{"compound": "orthorhombic Mn₄Fe₆C", "space_group": "Cmmm", "method": "r²SCAN", "largest atomic moment [μB]": 3.05, "magnetisation [T]": 2.49, "size of the spin polarisation at Fermi level [%]": 56, "lead of parallel spins over the best other order [meV per magnetic atom]": 11}
{"compound": "hexagonal UGa₂", "space_group": "P6/mmm", "method": "GGA-PBE", "net moment [μB/atom]": 0.00, "experiment": "saturation moment per atom = 0.903 μB (AlB2 type, magnetization)"}
{"compound": "Mn2TiRuO6", "space_group": "R3", "method": "r²SCAN", "net moment [μB/atom]": 0.80}
{"compound": "triclinic Hf₆O₉N₂", "space_group": "P1", "method": "GGA-PBE", "net moment [μB/atom]": 0.00}